{"compound": "TcAs23Te24Se23Br", "space_group": "#1", "method": "r2SCAN+rVV10", "volume [Å³ per atom]": 28.8}